Simulation summary

According to r2SCAN+rVV10, SiMe4 adsorbed on GaN(0001), with OH on three in four of the top Ga atoms and H2O on the rest (adsorbed as the whole molecule, 0.95 per square nanometre) (remark: the slab has an unscreened polarization field; the surface is metastable, as it has a lower form) has a deformation energy of the surface of 0.02 eV, an E(adsorbate in adsorbed geometry) − E(relaxed free adsorbate) of 0.01 eV, an interaction energy of the deformed adsorbate and surface of -0.41 eV and a nonlocal correlation contribution to the adsorption energy (dispersion) of -0.27 eV. According to r2SCAN+rVV10, MeOH adsorbed on α-quartz SiO2(0001) with 9.7 F per nm² (adsorbed as the whole molecule, 0.70 per square nanometre) has a deformation energy of the surface of 0.73 eV, an E(adsorbate in adsorbed geometry) − E(relaxed free adsorbate) of 0.02 eV, an interaction energy of the deformed adsorbate and surface of -1.23 eV, a nonlocal correlation contribution to the adsorption energy (dispersion) of -0.17 eV, a change in zero-point vibrational energy on adsorption of 0.10 eV and a highest harmonic ν̃ of the adsorbate of 3728 1/cm. According to r2SCAN+rVV10, Si(OEt)4 adsorbed on Ge(100)-(2×1), with one OH and one H on each dimer, and every OH on the same side of the row (adsorbed as the whole molecule, 0.78 per square nanometre) has a deformation energy of the surface of 0.18 eV, an E(adsorbate in adsorbed geometry) − E(relaxed free adsorbate) of 0.17 eV, an interaction energy of the deformed adsorbate and surface of -1.38 eV and a nonlocal correlation contribution to the adsorption energy (dispersion) of -0.56 eV. At the r2SCAN+rVV10 level, acetylacetone (enol) adsorbed on bare IrO2(110) (coverage 0.83 per nm², intact) (remark: the thin slab distorts; at best metastable, as a reacted form is lower in r2SCAN+rVV10) shows a deformation energy of the surface of 0.75 eV, an E(adsorbate in adsorbed geometry) − E(relaxed free adsorbate) of 4.29 eV, an interaction energy of the deformed adsorbate and surface of -8.67 eV and a nonlocal correlation contribution to the adsorption energy (dispersion) of -0.65 eV.